Simulation summary

formula	space group	system	method	remark	result
trigonal Mg2Ir3Sb	P-3m1	-	HSE06	without LO-TO splitting	top optical phonon 333 cm-1
tetragonal ZrTa	P4/nmm	-	r2SCAN	-	phonon-limited resistivity at 300 K 40.9 μΩ cm
orthorhombic CdHgSTe	Pmm2	-	WC	-	lowest optical phonon at the zone centre (negative if imaginary) 14.53 cm⁻¹
Ta3As5	Cmcm	-	MS-B86bl	-	density of states within about 0.4 eV of the Fermi level 0.465 states/eV per atom
rhombohedral Sc2In2AlN5	R3m	-	HSE06	-	volume 11.2 Å³/atom
tetragonal NaSbTe2	P4mm	-	BEEF-vdW	-	lowest optical phonon at the zone centre (negative if imaginary) -86.02 cm⁻¹
tetragonal MgLiCuSnS4	I-4	-	SevenNet-l3i5 (machine-learned potential)	-	lowest optical phonon at the zone centre (negative if imaginary) 78.48 cm⁻¹
InSbGeTe4	R3m	-1% biaxial strain in the (0001) plane	rVV10	without LO-TO splitting	top optical phonon 160 cm-1
orthorhombic AlGa3AsSb3	Pmm2	-	PBEsol	without LO-TO splitting	top optical phonon 330 cm-1
ScCuSeTe	R-3m	-	MACE-MPA-0 (machine-learned potential)	-	shear modulus (Hill average) 14.88 GPa; Young's modulus (Hill average) 38.07 GPa; elastic constant C11 76.41 GPa; elastic constant C12 27.64 GPa; elastic constant C13 12.36 GPa; elastic constant C33 31.91 GPa
hexagonal YNi6P4	P-6m2	-	SevenNet-l3i5 (machine-learned potential)	-	bulk modulus 190 GPa
γ′-GaSe	R-3m	-1.5% biaxial strain in the (0001) plane	r2SCAN+D3(BJ)	-	energy relative to the unstrained cell 4.528 meV/atom; mean in-plane stress, positive in tension -1.956 GPa
rhombohedral SiGe3	R3m	-	r2SCAN	-	lowest optical phonon at the zone centre (negative if imaginary) 59.14 cm⁻¹
monoclinic InAl4Sb4P	Cm	-	r2SCAN-L	-	volume 28.2 Å³/atom
tetragonal La2NbAsO8	I-4m2	-	WC	-	energy of formation -2.73 eV/atom
tetragonal Ag2CdGeS4	I-4	+2.25% biaxial strain in the (001) plane	PBEsol	without LO-TO splitting	top optical phonon 355 cm-1
rhombohedral Al5As2Bi3	R3m	-	PET-OMat-S (machine-learned potential)	-	lowest optical phonon at the zone centre (negative if imaginary) 29.76 cm⁻¹
Tl4SSe	C2/m	-	LDA	-	volume 28.6 Å³/atom
tetragonal MgIn	P4/mmm	-	r2SCAN	without LO-TO splitting	top optical phonon 203 cm-1
monoclinic La6Sb3SeS2	C2/m	-	MACE-MPA-0 (machine-learned potential)	-	transverse speed of sound in a polycrystal 2.397 km/s; elastic Debye temperature 252.6 K
tetragonal HfTiCN	I4_1md	on the lattice of HfZrCN	PBEsol	-	density of states within about 0.2 eV of the Fermi level 0.337 states/eV per atom
orthorhombic Ba2SrO3	Cmcm	at 4.5 GPa	PBEsol	-	volume 17.8 Å³/atom
trigonal Li2ZrF6	-	-	LDA	doubtful: it includes the strain energy of another functional's geometry	energy of formation -3.66 eV/atom
MgAg2SnTe4	I-4	-2.4% uniaxial strain along [100]	PBEsol	-	lowest optical phonon at the zone centre (negative if imaginary) 27.52 cm⁻¹